DFT results

Formula; Space group; Theory; Remark; ΔHf [eV/atom]; measured
Ag1 Na1 O4 P1 Tl1; I-4; MACE-MPA-0 (machine-learned potential); -; -1.7; -
Co3 Cu5 Pt4; P3m1; HSE06; doubtful: the cell isn't fully relaxed; -0.1; -
Hf1 Nb1 Si2 Ta1 W1; Amm2; SCAN+rVV10; doubtful: it includes the strain energy of another functional's geometry; -0.5; -
As2 Mg1 O6; P-31m; RPA@r2SCAN; -; -1.9; -
Pb2 Se1 Te1; Fd-3m; r2SCAN+rVV10; doubtful: it includes the strain energy of another functional's geometry; -0.6; -
Hf2 S5 Se3 Ta2; P3m1; r2SCAN+D3(BJ); -; -1.4; -
Cu1 Na1 Te3 Zr1; Cmcm; SevenNet-0 (machine-learned potential); -; -0.8; -
Cs1 H1 Mo1 O9 Sb2; P21/c; WC; doubtful: it includes the strain energy of another functional's geometry; -1.5; -
Au1 Ni1 Pd4 Sn2; Pmmm; LDA; doubtful: it includes the strain energy of another functional's geometry; -0.4; -
Br6 K1 Mo1; R-3m; MS0; doubtful: it includes the strain energy of another functional's geometry; -0.9; -
Ba5 Ga5 Si1; P-6m2; PBEsol; -; -0.4; -
La4 N4 Ni1 Pd1; Cmmm; r2SCAN; -; -1.3; -
Ca2 H4 Pd1; I4/mmm; rSCAN; doubtful: it includes the strain energy of another functional's geometry; -0.6; -
Sc3As2S; P-3m1; HSE06; doubtful: it includes the strain energy of another functional's geometry; -1.8; -
delta-Al3Ni2; -; mBEEF; doubtful: it includes the strain energy of another functional's geometry; -0.7; formation enthalpy = -282.6 kJ/mol (δ)
Bi2 Fe1 Zr6; P-62m; r2SCAN-L; -; -0.3; -
Cu2 O2 S1 Sb2 Se1; P4mm; rev-vdW-DF2; -; -0.7; -
Ca2Al2SiGeO8F2; C2; SevenNet-0+D3(BJ) (machine-learned potential); -; -3.0; -
Hf1 Pt3 Se10 Sn1; P3m1; PET-OMat-S (machine-learned potential); doubtful: it includes the strain energy of another functional's geometry; -0.6; -
MnBO3; R-3c; RPA@r2SCAN; doubtful: it includes the strain energy of another functional's geometry; -2.3; -
Pt2 S6 Se1 Te1 Zr2; P1; r2SCAN+D3(BJ); -; -1.1; -
Cd1 Mg1 Pb1 S4 Sn1; I-4; HSE06; -; -0.6; -
Au1 Mn3 Ta2; P63/mmc; MACE-MPA-0 (machine-learned potential); -; -0.1; -
Al5 As3 B3 Bi5; R3m; PET-MAD-S 1.6 (machine-learned potential); -; 0.2; -
Cl1 Mo1 Ru1 S4; P4/nmm; r2SCAN+rVV10; -; -0.3; -
H6 Na2 Ni1 Pd1; P-3m1; r2SCAN; -; -0.2; -
Ge4 Ni1 Pd2 Pt1; Pm; SOGGA11; -; -0.5; -
Co3 Ni2 Pd2; C2/m; r2SCAN; doubtful: it includes the strain energy of another functional's geometry; 0.0; -
Co1 Fe1 Sb2 Ti2; R3m; BEEF-vdW; -; -0.4; -
Ge1 Sc4 Si1 Te2; P2/m; PBEsol; -; -1.0; -
Mg1 S2 Sn1; P4/nmm; r2SCAN; -; -1.0; -
Ga1 In1 N2 Sc4; P-6m2; r2SCAN; -; -1.4; -